Computed values

Task: estimate the transition-state theory on rev-vdW-DF2//r2SCAN+rVV10 result for Mo(CO)6 adsorbed on a full inhibitor layer of bis(dimethylamino)dimethylsilane (bound by SiMe2(NMe2)2 + H* → SiC4H12N* + C2H7N; 2.1 per nm²), less one molecule per cell, on amorphous SiO2 with 4.1 OH per nm² (1.45 nm² cell, gas at 10 Pa) (remark: not checked against measurements; one patch of a glass that a learned potential made; the reference layer relaxed to a lower form; the slab has a lower form; with estimated vibrations).
Answer: log10 of the equilibrium fractional coverage by the intact molecule, ignoring reactions (250 °C) -8.6

Task: estimate the transition-state theory on rev-vdW-DF2//r2SCAN+rVV10 result for MoO2Cl2 adsorbed on a full inhibitor layer of pyridine (bound by pyridine → C5H4N* + ½ H2; 4.7 per nm²), less one molecule per cell, on clean (110) facet of W (1.48 nm² cell, gas at 10 Pa) (remark: not checked against measurements; it binds more strongly between the inhibitors; the adsorbed precursor has a lower state, perhaps behind a barrier; the inhibitors move aside, over an unknown barrier; with estimated vibrations).
Answer: log10 of the equilibrium fractional coverage by the intact molecule, ignoring reactions (400 °C) 0.0

Q: What does transition-state theory on r2SCAN+rVV10 give for HfCl4 adsorbed on a full inhibitor layer of (dimethylamino)trimethylsilane (bound by SiMe3(NMe2) + H* → SiC3H9* + C2H7N; 2.5 per nm²) on amorphous HfO2 with 6.7×10¹⁴ OH/cm² (1.19 nm² cell, gas at 10 Pa) (remark: not checked against measurements; one patch of a glass that a learned potential made; with estimated vibrations)?
A: The log10 of the equilibrium fractional coverage by the intact molecule, ignoring reactions (250 °C) is -2.7.

Q: What does transition-state theory on optB88-vdW//r2SCAN+rVV10 give for tetraisopropoxohafnium adsorbed on a full inhibitor layer of aniline (bound by aniline → C6H6N* + ½ H2; 1.9 per nm²) on bare Ru(0001) (1.57 nm² cell, gas at 10 Pa) (remark: not checked against measurements; with estimated vibrations)?
A: The log10 of the equilibrium fractional coverage by the intact molecule, ignoring reactions (250 °C) is 0.0.